Calculations on monoclinic PbBaN₂C₂S₂Cl₂ in Pm (-2.4% axial strain along [010] at fixed cross-section) with LDA (remark: doubtful) yield an electron effective mass m* of 0.81 m0.
With GFN1-xTB (tight binding), we obtain for rhombohedral Ge₉Si in R3m (biaxial ε∥ = +2.4%, (0001) plane) (remark: doubtful: so small a gap may close between the k-points) a calculated electronic band gap of 0.03 eV.